First-principles data

| Crystal | Space group | Method | Result |
|---|---|---|---|
| rock-salt YN | Fm-3m | r2SCAN+rVV10 | weighted surface energy of the Wulff shape 1.33 J m⁻²; largest {hkl} Wulff area fraction 100 %; flatness of the equilibrium crystal habit 1; particle elongation (Gibbs–Wulff construction) 1; Wulff shape sphericity Ψ 0.81; formation energy ΔEf for a 5 nm crystallite -1.855 eV per atom |
| Mn4CoCSb4 | I4/m, No. 87 | r2SCAN | weighted surface energy of the Wulff shape 0.43 J m⁻²; largest {hkl} Wulff area fraction 80 %; flatness of the equilibrium crystal habit 1; particle elongation (Gibbs–Wulff construction) 2.38; formation energy ΔEf for a 5 nm crystallite 0.016 eV per atom |
| NaSr2(SO4)(SeO4)(OH) | P3121, No. 152 | r2SCAN | weighted surface energy of the Wulff shape 0.40 J m⁻²; largest {hkl} Wulff area fraction 46 %; flatness of the equilibrium crystal habit 1; particle elongation (Gibbs–Wulff construction) 2.06; Wulff shape sphericity Ψ 0.87; formation energy ΔEf for a 5 nm crystallite -1.924 eV per atom |
| LiBC8 | C2/m, No. 12 | r2SCAN | weighted surface energy of the Wulff shape 0.46 J m⁻²; largest {hkl} Wulff area fraction 87 %; flatness of the equilibrium crystal habit 12.64; particle elongation (Gibbs–Wulff construction) 1.02; Wulff shape sphericity Ψ 0.38 |
| BaIrSn | P4/nmm | r2SCAN+rVV10 | weighted surface energy of the Wulff shape 0.53 J m⁻²; largest {hkl} Wulff area fraction 44 %; flatness of the equilibrium crystal habit 2.1; particle elongation (Gibbs–Wulff construction) 1; Wulff shape sphericity Ψ 0.84; formation energy ΔEf for a 5 nm crystallite -0.378 eV per atom |
| Hf4O7(CO3) | P21, No. 4 | r2SCAN | weighted surface energy of the Wulff shape 0.51 J m⁻²; largest {hkl} Wulff area fraction 72 %; flatness of the equilibrium crystal habit 4.74 |
| 2H-TaTe2 | P63/mmc, No. 194 | r2SCAN+rVV10 | weighted surface energy of the Wulff shape 0.35 J m⁻²; largest {hkl} Wulff area fraction 57 %; flatness of the equilibrium crystal habit 2.9; particle elongation (Gibbs–Wulff construction) 1; Wulff shape sphericity Ψ 0.76; formation energy ΔEf for a 5 nm crystallite -0.308 eV per atom |
| full-Heusler LuPd2Sn | - | r2SCAN | weighted surface energy of the Wulff shape 1.18 J m⁻²; flatness of the equilibrium crystal habit 1; particle elongation (Gibbs–Wulff construction) 1; Wulff shape sphericity Ψ 0.93; formation energy ΔEf for a 5 nm crystallite -0.714 eV per atom |